With a collision-limit estimate on ωB97M(2)//PBE0-D3(BJ), we obtain for the gas-phase reaction MgCp(tBu) → MgCp + tBu (remark: not checked against measurements) an upper bound on log10(k∞/s⁻¹) at 200 °C of -3.9, an upper bound on log10(k∞/s⁻¹) at 300 °C of 0.0 and an upper bound on log10(k∞/s⁻¹) at 400 °C of 2.8.

With a collision-limit estimate on ωB97M-V//PBE0-D3(BJ), we obtain for the gas-phase reaction Mo(C4H6)(CO)4 → Mo(CO)4 + butadiene (C4H6: butadiene) (remark: not checked against measurements) an upper bound on log10(k∞/s⁻¹) at 200 °C of -3.5, an upper bound on log10(k∞/s⁻¹) at 300 °C of 0.5 and an upper bound on log10(k∞/s⁻¹) at 400 °C of 3.4.

With a collision-limit estimate on PBE0-D3(BJ), we obtain for the gas-phase reaction Fe(triaz)3 → Fe(triaz)2 + triaz (triaz: 1,3-diisopropyltriazenido) (remark: not checked against measurements; the functionals disagree widely; a ground state's spin is unsure; at the collision or kT/h limit) an upper bound on log10(k∞/s⁻¹) at 400 °C of 13.1.

Calculations on the gas-phase reaction [SiF2]2 → 2 SiF2 with a collision-limit estimate on PBE0-D3(BJ) (remark: not checked against measurements; at the collision or kT/h limit) yield an upper bound on log10(k∞/s⁻¹) at 200 °C of 13.0 and an upper bound on log10(k∞/s⁻¹) at 300 °C of 13.1.